| Crystal | System | Theory | Remark | Result |
|---|---|---|---|---|
| amorphous In-Ga-Zn-O (In:Ga:Zn = 10:1:1) | O atom (bonded to 3 In; 3.52 Å from the defect) at interstitial H (charge -1; as H on metal; nearest metals In at 1.8 Å, In at 2.6 Å, In at 2.9 Å, In at 3.0 Å and In at 3.1 Å) | LAK on r2SCAN geometries | such values missed their lab check; a learned potential made the glass; the structure isn't a minimum in HSE06; usually not the lowest form at this charge | C_Q(¹⁷O) 3.90 MHz |
| amorphous In-Ga-Zn-O (In:Ga:Zn = 1:1:2) | O atom (bonded to 1 Ga and 2 Zn; 3.65 Å from the defect) at an O vacancy holding one H (charge +1; as H on metal; the missing O was bonded to 1 Ga and 2 Zn; nearest metals Ga at 1.9 Å, Zn at 1.9 Å, Zn at 2.5 Å, Ga at 3.3 Å and Zn at 3.4 Å) | LAK on r2SCAN geometries | such values missed their lab check; a learned potential made the glass | C_Q(¹⁷O) -3.09 MHz |
| amorphous Ga-Zn oxide (Ga:Zn = 1:1) | O atom (bonded to 3 Ga; 2.56 Å from the defect) at interstitial H (charge +1; as a hydroxyl; nearest metals Ga at 2.3 Å, Ga at 2.3 Å, Zn at 2.4 Å, Ga at 2.7 Å and Zn at 3.0 Å) | r2SCAN | such values missed their lab check; a learned potential made the glass; includes a lasting rearrangement of the glass | C_Q(¹⁷O) 4.58 MHz; EFG tensor asymmetry 0.21 |
| amorphous In-Ga-Zn-O (In:Ga:Zn = 2:3:1) | O atom (bonded to 3 In and 1 Ga at 2.13 to 2.16 Å), defect-free, melt-quenched sample 6 | LAK on r2SCAN geometries | such values missed their lab check; a learned potential made the glass | C_Q(¹⁷O) 2.13 MHz |
| amorphous In-Ga-Zn-O (In:Ga:Zn = 1:2:1) | O atom (bonded to 2 In, 1 Ga and 1 Zn; 2.99 Å from the defect) at an O vacancy holding two H (charge 0; as two H on metals; the missing O was bonded to 2 Ga and 1 Zn; nearest metals Zn at 1.7 Å, Ga at 1.9 Å, Ga at 2.1 Å, Ga at 3.1 Å and Zn at 3.3 Å) | LAK on r2SCAN geometries | such values missed their lab check; a learned potential made the glass | C_Q(¹⁷O) 1.30 MHz |
| amorphous indium gallium oxide with an atomic In:Ga ratio of 1:2 | O atom (bonded to 1 In and 2 Ga; to 2 In and 1 Ga without the defect; 1.89 Å from the defect) at an O vacancy (charge 0; the missing O was bonded to 3 Ga; nearest metals Ga at 1.5 Å, Ga at 1.6 Å, Ga at 2.6 Å, In at 3.1 Å and Ga at 3.4 Å) | HSE06 on r2SCAN geometries | such values missed their lab check; a learned potential made the glass | C_Q(¹⁷O) 5.66 MHz |
| amorphous gallium zinc oxide with an atomic Ga:Zn ratio of 5:1 | O atom (bonded to 2 Ga and 2 Zn; 3.97 Å from the defect) at an O vacancy holding one H (charge +1; as H on metal; the missing O was bonded to 3 Ga; nearest metals Ga at 1.6 Å, Ga at 2.0 Å, Ga at 3.0 Å, Ga at 3.1 Å and Zn at 3.3 Å) | HSE06 on r2SCAN geometries | such values missed their lab check; a learned potential made the glass; includes a lasting rearrangement of the glass; the sign means little, as η is near 1 | C_Q(¹⁷O) 2.67 MHz |
| amorphous In-Ga-Zn-O (In:Ga:Zn = 1:3:2) | O atom (bonded to 2 In and 1 Ga at 1.83 to 2.15 Å), defect-free, melt-quenched sample 6 | r2SCAN with semicore states | such values missed their lab check; a learned potential made the glass | C_Q(¹⁷O) 6.53 MHz |
| Ga₂O₃ with an amorphous structure | O atom (bonded to 3 Ga; 3.12 Å from the defect) at interstitial H (charge +1; as a hydroxyl; nearest metals Ga at 2.5 Å, Ga at 2.5 Å, Ga at 2.6 Å, Ga at 2.8 Å and Ga at 2.8 Å) | r2SCAN | such values missed their lab check; a learned potential made the glass | C_Q(¹⁷O) 5.58 MHz; EFG tensor asymmetry 0.27 |
| amorphous In-Ga-Zn-O (In:Ga:Zn = 5:1:6) | O atom (bonded to 2 In and 1 Zn; to 3 In and 1 Zn without the defect; 2.94 Å from the defect) at an O vacancy holding one H (charge +1; as H on metal; the missing O was bonded to 1 In and 2 Zn; nearest metals Zn at 1.9 Å, Zn at 2.0 Å, In at 2.3 Å, Zn at 2.8 Å and Zn at 3.1 Å) | LAK on r2SCAN geometries | such values missed their lab check; a learned potential made the glass; includes a lasting rearrangement of the glass | C_Q(¹⁷O) 2.20 MHz |
| amorphous In-Ga oxide (In:Ga = 1:5) | O atom (bonded to 1 In and 2 Ga; 3.52 Å from the defect) at an O vacancy holding one H (charge +1; as H on metal; the missing O was bonded to 1 In and 2 Ga; nearest metals Ga at 1.7 Å, In at 2.1 Å, Ga at 2.3 Å, Ga at 3.2 Å and Ga at 3.4 Å) | r2SCAN | such values missed their lab check; a learned potential made the glass | C_Q(¹⁷O) 5.61 MHz; EFG tensor asymmetry 0.53 |
| amorphous In-Ga-Zn oxide (In:Ga:Zn = 2:1:3) | O atom (bonded to 1 In, 1 Ga and 1 Zn; 2.92 Å from the defect) at an O vacancy holding one H (charge -1; as H on metal; the missing O was bonded to 2 In and 2 Zn; nearest metals In at 2.2 Å, In at 2.3 Å, Zn at 2.4 Å, Ga at 2.9 Å and Zn at 3.0 Å) | r2SCAN | such values missed their lab check; a learned potential made the glass; it may ionize in a larger cell; metals trap two of the electrons, and in HSE06 such forms are almost never as stable as charge +1 | C_Q(¹⁷O) 4.75 MHz; EFG tensor asymmetry 0.33 |
| amorphous indium gallium oxide with an atomic In:Ga ratio of 1:1 | O atom (bonded to 1 In and 2 Ga; 2.84 Å from the defect) at an O vacancy holding one H (charge -1; as H on metal; the missing O was bonded to 1 In and 2 Ga; nearest metals Ga at 2.0 Å, Ga at 2.2 Å, In at 2.3 Å, In at 2.8 Å and In at 3.5 Å) | LAK on r2SCAN geometries | such values missed their lab check; a learned potential made the glass; metals trap two of the electrons, and in HSE06 such forms are almost never as stable as charge +1; includes a lasting rearrangement of the glass | C_Q(¹⁷O) 4.54 MHz |
| amorphous In-Ga-Zn-O (In:Ga:Zn = 2:1:2) | O atom (bonded to 3 In and 1 Ga; 2.70 Å from the defect) at interstitial H (charge -1; as H on metal; nearest metals In at 1.8 Å, In at 2.2 Å, Ga at 2.7 Å, Zn at 2.8 Å and Ga at 2.9 Å) | LAK on r2SCAN geometries | such values missed their lab check; a learned potential made the glass; usually not the lowest form at this charge | C_Q(¹⁷O) -2.55 MHz |
| amorphous indium zinc oxide with an atomic In:Zn ratio of 5:1 | O atom (bonded to 3 In and 1 Zn at 1.97 to 2.39 Å), defect-free, melt-quenched sample 3 | r2SCAN with semicore states | such values missed their lab check; a learned potential made the glass | C_Q(¹⁷O) -2.30 MHz |
| amorphous In-Ga-Zn oxide (In:Ga:Zn = 2:1:1) | O atom (bonded to 2 In, 1 Ga and 1 Zn; 3.18 Å from the defect) at an O vacancy holding one H (charge -1; as H on metal; the missing O was bonded to 1 Ga and 2 Zn; nearest metals Zn at 1.6 Å, Ga at 1.6 Å, Zn at 2.6 Å, Zn at 2.7 Å and Zn at 3.4 Å) | LAK on r2SCAN geometries | such values missed their lab check; a learned potential made the glass; it may ionize in a larger cell; metals trap two of the electrons, and in HSE06 such forms are almost never as stable as charge +1 | C_Q(¹⁷O) 2.52 MHz |
| amorphous gallium zinc oxide with an atomic Ga:Zn ratio of 1:2 | O atom (bonded to 2 Ga and 1 Zn; 2.67 Å from the defect) at interstitial H (charge -1; as a hydroxyl; nearest metals Zn at 2.4 Å, Zn at 2.4 Å, Zn at 2.7 Å, Zn at 2.9 Å and Ga at 3.3 Å) | LAK on r2SCAN geometries | such values missed their lab check; a learned potential made the glass; metals trap two of the electrons, and in HSE06 such forms are almost never as stable as charge +1; includes a lasting rearrangement of the glass | C_Q(¹⁷O) 5.25 MHz |
| amorphous indium zinc oxide with an atomic In:Zn ratio of 1:1 | O atom (bonded to 1 In and 2 Zn; 1.91 Å from the defect) at interstitial H (charge -1; as a hydroxyl; nearest metals Zn at 2.5 Å, Zn at 2.5 Å, In at 2.6 Å, In at 2.9 Å and In at 3.1 Å) | LAK on r2SCAN geometries | such values missed their lab check; a learned potential made the glass; it may ionize in a larger cell; metals trap two of the electrons, and in HSE06 such forms are almost never as stable as charge +1; includes a lasting rearrangement of the glass | C_Q(¹⁷O) 3.15 MHz |
| amorphous indium gallium oxide with an atomic In:Ga ratio of 2:1 | O atom (bonded to 4 In at 2.20 to 2.23 Å), defect-free, melt-quenched sample 6 | LAK on r2SCAN geometries | such values missed their lab check; a learned potential made the glass; the sign means little, as η is near 1 | C_Q(¹⁷O) -3.13 MHz |
| amorphous In-Ga-Zn-O (In:Ga:Zn = 1:4:1) | O atom (bonded to 3 Ga; 3.41 Å from the defect) at an O vacancy holding one H (charge +1; as H on metal; the missing O was bonded to 2 Ga and 1 Zn; nearest metals Zn at 1.6 Å, Ga at 1.7 Å, Ga at 3.1 Å, Ga at 3.1 Å and Ga at 3.3 Å) | r2SCAN | such values missed their lab check; a learned potential made the glass | C_Q(¹⁷O) 5.41 MHz; EFG tensor asymmetry 0.03 |
| amorphous In-Ga-Zn oxide (In:Ga:Zn = 3:1:2) | O atom (neighbours Ga at 1.94 Å (which has 4 O), In at 2.22 Å (5 O), In at 2.22 Å (5 O), In at 2.30 Å (6 O); 1.67 Å from the defect) at an O vacancy (charge +2; the missing O was bonded to 2 In, 1 Ga and 1 Zn; nearest metals In at 2.0 Å, Ga at 2.1 Å, In at 2.6 Å, Zn at 2.8 Å and Zn at 3.2 Å) | LAK on r2SCAN geometries | such values missed their lab check; a learned potential made the glass; includes a lasting rearrangement of the glass; the sign means little, as η is near 1 | C_Q(¹⁷O) 1.88 MHz; EFG tensor asymmetry 0.93 |
| amorphous In-Ga-Zn-O (In:Ga:Zn = 3:2:1) | O atom (bonded to 3 In and 1 Zn; 3.46 Å from the defect) at an O vacancy with one H 2.8 Å away (charge -1; as H on metal; the missing O was bonded to 4 In; the metals nearest to the vacant site are In at 1.7 Å, In at 2.0 Å, In at 2.2 Å, In at 2.4 Å and Ga at 3.4 Å) | r2SCAN | such values missed their lab check; a learned potential made the glass; it may ionize in a larger cell; metals trap two of the electrons, and in HSE06 such forms are almost never as stable as charge +1 | C_Q(¹⁷O) -0.35 MHz; EFG tensor asymmetry 0.82 |
| amorphous In-Ga-Zn-O (In:Ga:Zn = 1:3:6) | O atom (bonded to 1 In, 1 Ga and 1 Zn at 1.84 to 2.12 Å) (the lower in coupling of 2 such), defect-free, melt-quenched sample 5 | r2SCAN with semicore states | such values missed their lab check; a learned potential made the glass | C_Q(¹⁷O) 4.95 MHz |
| amorphous gallium zinc oxide with an atomic Ga:Zn ratio of 2:1 | O atom (bonded to 2 Ga and 1 Zn at 1.82 to 2.01 Å) (the higher in coupling of 2 such), defect-free, melt-quenched sample 7 | r2SCAN with semicore states | such values missed their lab check; a learned potential made the glass | C_Q(¹⁷O) 5.09 MHz |